Q: What does hybrid DFT (HSE06) give for nitrogen on the oxygen site paired with fluorine on the oxygen site in cubic Y2O3 (charge +1, spin 1/2, about C1 symmetry, nucleus: Y with 5 O at 2.21 to 2.32 Å and 1 N at 2.48 Å, 2.48 Å from the atom with the most spin) (remark: the isotropic part lacks core polarization)?
A: The ⁸⁹Y hyperfine A-tensor eigenvalue of smallest magnitude is -13.4 MHz, the intermediate-magnitude principal component of A(⁸⁹Y) is -13.5 MHz and the largest-magnitude principal value of the ⁸⁹Y hyperfine tensor is -33.6 MHz.

Q: What does transition-state theory on RPBE with r2SCAN+rVV10's prefactor give for a Rh adatom on W(100) (remark: the same calculation in r2SCAN+rVV10 missed its lab check on barriers; the prefactor is assumed, and may be tenfold off)?
A: The kex per path, adatom ↔ surface atom (T = 25 °C) is 1.5e-12 s⁻¹, the kex per path, adatom ↔ surface atom (T = 100 °C) is 1.1e-07 s⁻¹, the kex per path, adatom ↔ surface atom (T = 250 °C) is 0.035 s⁻¹ and the kex per path, adatom ↔ surface atom (T = 400 °C) is 40 s⁻¹.

Task: estimate the hybrid DFT (HSE06) result for an aluminum vacancy defect paired with germanium on the aluminum site in alpha-Al2O3 (in its lowest form at each charge) (remark: the spin is unsure; the supercell may bias an open shell's anisotropy; not checked against measurements).
Answer: ε(0/-1) − E_VBM at ΔV/V = -1.5% (hydrostatic) 1.349 eV, ε(0/-1) − E_VBM at ΔV/V = +1.5% (hydrostatic) 1.351 eV, ε(0/-1) − E_VBM at -2% biaxial (001) strain 1.277 eV, ε(0/-1) − E_VBM at +2% biaxial (001) strain 1.242 eV, thermodynamic transition level (0/-1) relative to the valence band maximum, uniaxial stress along [100] giving -1% strain, energetically preferred orientation 1.337 eV and thermodynamic transition level (0/-1) relative to the valence band maximum, uniaxial stress along [100] giving +1% strain, energetically preferred orientation 1.334 eV

Q: What does PBEsol on HSE06 geometries give for interstitial H (charge +1; 3.3 Å into the 4H-SiC from the interface; nearest its centre are H at 0.0 Å, C at 1.1 Å and Si at 1.8 Å) in a stack of model of the nitrided SiO2–4H-SiC(11-20) interface (remark: atoms' shifts narrowly missed their lab check; one small model of the interface)?
A: The average initial-state Si 2p BE shift due to the defect for 2 atoms 2.6 Å from its center is 0.48 eV, the initial-state C 1s XPS shift produced by the defect at a single atomic site 2.7 Å from its center is 0.52 eV, the initial-state Si 2p XPS shift produced by the defect at a single atomic site 2.8 Å from its center is 0.44 eV, the initial-state C 1s XPS shift produced by the defect at a single atomic site 2.9 Å from its center is 0.49 eV, the initial-state Si 2p XPS shift produced by the defect at a single atomic site 3.0 Å from its center is 1.01 eV and the initial-state C 1s XPS shift produced by the defect at a single atomic site 3.1 Å from its center is 0.61 eV.

Q: What does DFT (r2SCAN) give for undissociated screw dislocation with interstitial H at its core, in cubic BN [F-43m, No. 216] (Burgers vector 1/2⟨110⟩, line along ⟨110⟩, lowest core structure found, one defect per 10.2 Å of line)?
A: The shortest interatomic distance to H at the core in charge state +1 is 1.11 Å, the q_Löwdin(H) at the dislocation core, defect charge q = +1 is 0.33 e, the lowest-energy site to core center distance (q = +1) is 0.6 Å and the ΔV/V (Voronoi) of its most favorable site in the clean core (q = +1) is 7.8 %.

Task: estimate the rev-vdW-DF2 with HSE06 band edges result for lanthanum on the magnesium site in cubic ordered Mg0.75Cd0.25Te [P-43m, No. 215] (an ordered alloy, with the pure elements as reservoirs) (remark: not checked against measurements).
Answer: defect formation energy at mid-gap -0.34 eV and equilibrium charge state for a mid-gap Fermi level 1 e

Task: estimate the harmonic transition-state theory on r2SCAN+rVV10//rev-vdW-DF2 result for the reaction Ru(CH3CH(CH2)CH3)F4* + H* → RuF4* + CH3CH(CH3)CH3* on Al/Ru-terminated RuAl(110) (remark: the same calculation in rev-vdW-DF2 missed its lab check on barriers; the energy of spin polarization is rev-vdW-DF2's; a much lower path may exist; the slab's lower magnetic state isn't used).
Answer: lg(k_rev/s⁻¹) at 300 °C, site-normalised, unit coverages -2.3

Q: What does RPBE ΔSCF on r2SCAN+rVV10 geometries give for a C atom (bonded to 3 H and C; one of 3 alike) of intact adsorbed tBuOH on adsorbate-free Ru(0001) (coverage 0.99 per nm²) (remark: its lab check passed, but had no case like this)?
A: The C 1s BE (vs. EF, one-point calibration to experiment) is 284.61 eV.

Task: estimate the r2SCAN+rVV10 result for an N atom (in C6H14N; bonded to 2 C, and to 2 Cu of the surface) of the adsorbed product of the step SiH3(NiPr2) → SiH3* + NiPr2* on adsorbate-free Cu(111) (coverage 1.14 per nm²) (remark: the product may have lower forms).
Answer: distance from N to its nearest bonded C neighbour 1.48 Å, longest N-C bond distance 1.49 Å, minimum N–Cu bond distance to the substrate 2.03 Å, largest N(adsorbate)–Cu(surface) bond distance 2.04 Å and z coordinate relative to the highest non-hydrogen atom of the slab without adsorbate 1.8 Å

Task: estimate the r2SCAN+rVV10 with PBEsol's Born charges and ε∞ result for perovskite CaTiO3 with 1 Ca replaced by Na and 1 O by F in a supercell of 8 formula units (lowest arrangement found, stress-free, space group Pm, pseudocubic axes a ≤ b ≤ c, single domain at 0 K and fixed strain) (remark: this method missed its lab check; the perovskite cell's tilts and polarity may come from its cation order; functionals disagree over twofold along one direction; the cell is polar, so this may be a frozen ferroelectric's response; its force constants are noisier than usual; r2SCAN+rVV10 overestimates undoped CaTiO3's permittivity).
Answer: mean static relative permittivity 164, static relative permittivity along the a axis 201, static dielectric constant along b 222 and c-axis static κ 69.3

Q: What does optB86b-vdW on r2SCAN geometries give for indium diffusion via vacancies in hexagonal NbN [P-6m2, No. 187] (on N's site, paired with a vacancy of N, rich limits set by the pure elements or spontaneous vacancies, ignoring other compounds) (remark: the same calculation in r2SCAN missed its lab check; diffusion in real samples may be far faster)?
A: The Ea for diffusion, equilibrium cv, Nb-rich is 4.40 eV and the Ea for diffusion, equilibrium cv, N-rich is 7.07 eV.

Q: What does HISS give for N on O's site next to a vacancy of O in monoclinic HfO2 [P21/c] (on the O site with 3 Hf neighbours at a mean 2.08 Å and the O site with 3 Hf neighbours at a mean 2.08 Å, net spin 0 μB at charge +3 and 1 μB at charge +2, in a metastable form at charge +2) (remark: one charge is never the lowest (negative U); such values missed their lab check)?
A: The lattice relaxation energy in charge state +3, starting from the relaxed structure of charge state +2 is 1.33 eV, the HR factor, q = +3, starting at the q = +2 geometry is 44, the energy of the effective phonon mode at charge +3, 1D configuration coordinate for the +3/+2 transition is 26 meV, the lattice relaxation energy in charge state +2, starting from the relaxed structure of charge state +3 is 1.29 eV, the HR factor, q = +2, starting at the q = +3 geometry is 42 and the energy of the effective phonon mode at charge +2, 1D configuration coordinate for the +3/+2 transition is 26 meV.

Task: estimate the HSE06 ΔSCF result for an O atom (bonded to 1 Zn at 1.98 Å and 2 Hf at 2.02 to 2.04 Å; 2.2 Å from the defect's centre; 1.5 Å into the amorphous HfO2 from the interface) at an O vacancy with added NH (charge +2; 0.4 Å into the amorphous In3GaZn2O8 from the interface) in a stack of a-HfO2/a-In3GaZn2O8 stack (remark: atoms' shifts narrowly missed their lab check; one small model of the interface; includes a wider rearrangement of the stack; the passivant doesn't stay bonded at the defect; a lower structure may be missing).
Answer: O 1s chemical shift relative to the same atom in the absence of the defect 0.62 eV

Task: estimate the DFT (r2SCAN) result for an O atom (bonded to 2 Ga and 1 Zn; 2.67 Å from the defect) at interstitial H (charge -1; as a hydroxyl; nearest metals Zn at 2.4 Å, Zn at 2.4 Å, Zn at 2.7 Å, Zn at 2.9 Å and Ga at 3.3 Å) in amorphous Ga-Zn oxide (Ga:Zn = 1:2) (remark: not checked against measurements; a learned potential made the glass; metals trap two of the electrons, and in HSE06 such forms are almost never as stable as charge +1; includes a lasting rearrangement of the glass; without the cell's charged background, about 0.2 eV higher per unit of positive charge; with the core hole its sign may differ).
Answer: initial-state contribution to the O 1s binding energy shift from the average over O atoms in the defect-free film -0.10 eV and initial-state O 1s core-level binding energy shift relative to the same atom in the defect-free structure -0.13 eV

Q: What does B3LYP-D4/C-PCM give for the second intermediate in the aqueous cleavage of the Si-O bond of SiF3-OHf(OH)3 (a cluster model of a silicate of Hf) by HF (3 further explicit waters, etchant at 1 mol/L, associative path; at this point: adduct)?
A: The distance between the central Si and the leaving O is 1.691 Å.

Q: What does r2SCAN+rVV10 with HSE06 band edges give for bismuth on the selenium site in rhombohedral InSe (on the 3a site with 3 In neighbours at a mean 2.65 Å, with the pure elements as reservoirs) (remark: not checked against measurements)?
A: The defect formation energy at mid-gap is 2.01 eV and the equilibrium charge state for a mid-gap Fermi level is -1 e.

Task: estimate the PBEsol on HSE06 geometries result for a Ge dangling bond (backed by three Ge) with added F (charge 0; 0.1 Å into the amorphous Al2O3 from the interface; nearest its centre are F at 1.0 Å, Ge at 1.0 Å and O at 2.0 Å) in a stack of Al2O3 on Ge(001) (remark: atoms' shifts narrowly missed their lab check; one small model of the interface; includes a wider rearrangement of the stack).
Answer: initial-state Ge 2p XPS shift produced by the defect at a single atomic site 1.0 Å from its center 0.77 eV, initial-state O 1s XPS shift produced by the defect at a single atomic site 2.0 Å from its center 2.29 eV, initial-state Ge 2p XPS shift produced by the defect at a single atomic site 2.6 Å from its center 0.04 eV, initial-state Al 2p XPS shift produced by the defect at a single atomic site 2.6 Å from its center 0.11 eV, initial-state O 1s XPS shift produced by the defect at a single atomic site 2.7 Å from its center -0.09 eV and initial-state Ge 2p XPS shift produced by the defect at a single atomic site 2.8 Å from its center 0.07 eV

Task: estimate the HSE06 on r2SCAN geometries result for interstitial boron at the basal 90° Shockley partial with an carbon core in hexagonal SiC [P63mc, No. 186] (4H polytype, Burgers vector 1/3⟨1-100⟩, line along ⟨11-20⟩, glide plane (0001), core structure: glide set, with the single-period reconstruction, one defect per 12.3 Å of line) (remark: the same calculation in r2SCAN missed its lab check in Si; the clean core has a lower form, which was corrected for).
Answer: defect–dislocation binding energy at EF = EV + 0.51 eV, positive for attraction 3.23 eV and defect–dislocation binding energy at EF = EV + 2.61 eV, positive for attraction 6.85 eV

Task: estimate the DFT (r2SCAN) result for rhodium diffusion via vacancies in hexagonal HfB2 [P6/mmm, No. 191] (on Hf's site, paired with a vacancy of Hf, rich limits set by the pure elements or spontaneous vacancies, ignoring other compounds) (remark: this method missed its lab check; may not be converged with the cell's size; diffusion in real samples may be far faster).
Answer: Ea for diffusion, equilibrium cv, Hf-rich 9.11 eV and Ea for diffusion, equilibrium cv, B-rich 5.90 eV

Q: What does rev-vdW-DF2 with spin-orbit coupling give for a WSe2 6-layer with stacking sequence AbA/BcB/CaC/BcB/CaC/AbA (sites lettered from the bottom, anions in capitals) (remark: not checked against measurements)?
A: The calculated energy gap is 0.87 eV.

Q: What does DD-r2SCAN give for cobalt on the lanthanum site in hexagonal La2O3 [P-3m1, No. 164] (net spin 2 μB at charge -2 and 1 μB at charge -3) (remark: it has rearranged away from the named sites; a lower electronic state was found; such values missed their lab check)?
A: The lattice relaxation energy in charge state -2, starting from the relaxed structure of charge state -3 is 1.14 eV, the HR factor, q = -2, starting at the q = -3 geometry is 38, the energy of the effective phonon mode at charge -2, 1D configuration coordinate for the -2/-3 transition is 25 meV, the lattice relaxation energy in charge state -3, starting from the relaxed structure of charge state -2 is 1.07 eV, the HR factor, q = -3, starting at the q = -2 geometry is 33 and the energy of the effective phonon mode at charge -3, 1D configuration coordinate for the -2/-3 transition is 27 meV.

Task: estimate the binary-encounter-Bethe (BEB) theory on G0W0 levels//ωB97X-D3(BJ) result for gaseous GeH3(tBu) (name: (tert-butyl)germane) (remark: not checked against measurements).
Answer: electron-impact total ionization cross section (TICS) at 70 eV 16.6 Å², electron-impact total ionization cross section (TICS) at 100 eV 15.8 Å², electron-impact total ionization cross section (TICS) at 200 eV 12.2 Å², electron-impact total ionization cross section (TICS) at 500 eV 6.95 Å² and electron-impact total ionization cross section (TICS) at 1000 eV 4.16 Å²

Q: What does DD-r2SCAN give for Nb on Zr's site next to Sc on Zr's site in monoclinic ZrO2 [P21/c] (in its lowest form at each charge) (remark: not checked against measurements)?
A: The acceptor level (0/−) above Ev is 4.40 eV, the linear pressure coefficient of ε(0/-1) − E_VBM is 23 meV/GPa and the pressure coefficient of the depth of the (0/-1) charge transition level below the conduction band edge is -21 meV/GPa.

Q: What does r2SCAN+rVV10//rev-vdW-DF2 give for the elementary step CF2* + * → CF* + F* on Mo(110) (remark: the same calculation in rev-vdW-DF2 missed its lab check; no saddle, as the path falls straight to the products)?
A: The forward barrier on the proposed reaction coordinate, measured from the adsorbed reactant is 0.02 eV.